## tetragonal Ru2Al3 [I4/mmm], Ni diffusion via vacancies, on Ru's site, paired with a vacancy of Ru
optB86b-vdW on r2SCAN geometries results
remark: the same calculation in r2SCAN missed its lab check; an upper bound
diffusion activation energy at constant vacancy concentration: 2.93 eV

## RhAl [Pm-3m], Au migration by the vacancy mechanism, on Al's site, paired with a vacancy of Al
optB86b-vdW on r2SCAN geometries results
remark: the same calculation in r2SCAN missed its lab check
diffusion activation energy at constant vacancy concentration: 2.58 eV